First-principles data

Task: estimate the DFT-r2SCAN result for C16OsSi15 (Cm, No. 8).
Answer: bulk modulus 226 GPa